Calculated properties

According to PBEsol on r2SCAN geometries, an extra Sn atom in hydrogenated amorphous carbon (a-C:H) with 36% H (charge +1, Fermi level at mid-gap, mean over cells' lowest sites) (remark: not checked against measurements; the glass is a bond-switching model; charge or spin leaves the guest in some cells) has a solution energy (against bulk Sn) of 2.49 eV and a solution energy (against a free Sn atom) of -1.08 eV.

At the r²SCAN level, interstitial B in WC (P-6m2) (most stable site, B next to 3 C, B taken from B2H6 with release of H2) (remark: not checked against measurements) shows a solution energy (without zero-point energy) of 0.95 eV and a solution energy (with zero-point energy) of 0.65 eV.

At the RPBE on r2SCAN geometries level, Be_Nb in niobium trialuminide (#139) (remark: not checked against measurements) shows a solution energy (against bulk Be and bulk Nb) of 3.49 eV.

At the r²SCAN level, Al_Si in titanium disilicide (#63) (the lowest of the inequivalent sites, rich limits set by the pure elements or spontaneous vacancies, ignoring other compounds) (remark: not checked against measurements) shows a solution energy (Ti-rich, Al from bulk Al) of -0.83 eV and a solution energy (Si-rich, Al from bulk Al) of -0.12 eV.